First-principles data

We ran LDA on an ordered Cd0.2Zn0.8Te(11-20) slab [R3m, no. 160] (film thickness 8.7 Å) and found that its calculated smallest direct gap is 1.873 eV.

Measurements on PbS (Fm-3m) find a smallest direct gap of 0.41 eV (rocksalt, 300 K). We ran r²SCAN on galena (PbS) [Fm-3m, no. 225] and found that its calculated smallest direct gap is 0.692 eV.

Measurements on bulk ZnS (β, F-43m) find a band gap of 3.54 eV (300 K). We ran GGA-PBE on a cubic ZnS(1 1 0) slab (film thickness 3.8 Å) and found that its calculated smallest direct gap is 2.856 eV.

We ran HSE on a Hg2ZnTe3(1 0 0) slab [Imm2, no. 44] (film thickness 9.1 Å) and found that its calculated smallest direct gap is 1.508 eV.